r2SCAN run on Cu2SnBi (space group P-3m1) finished: cell length a = 4.252 Å, unit-cell edge length c = 10.22 Å, crystal density = 9.432 g/cc, ⟨dNN⟩ = 2.637 Å, closest atom–atom distance = 2.476 Å
r2SCAN run on coesite (silica), Bi substitutional on Si (Bi_{Si}) (site 2 of 2), substitution level 1/8 finished: cell length a = 7.198 Å, lattice constant b = 12.55 Å, unit-cell edge length c = 7.209 Å, mean distance between the dopant and its 4 nearest neighbours = 2.099 Å, volumetric strain based on volume per atom = 4.661 %
r2SCAN run on Rb2AgAuH6 (space group I4/mmm), Ge substituting for Au, 1 in 4 finished: cell length a = 5.876 Å, unit-cell edge length c = 9.087 Å, mean distance between the dopant and its 4 nearest neighbours = 1.642 Å, volumetric strain based on volume per atom = -2.804 %
HSE06 run on potassium manganese chloride (KMnCl3) (space group I4/mcm), Br substitutional on Cl (Br_{Cl}) (2-fold site), substitution level 1/24 finished: cell length a = 6.994 Å, unit-cell edge length c = 10.34 Å, mean distance between the dopant and its 2 nearest neighbours = 2.690 Å, volumetric strain based on volume per atom = 0.616 %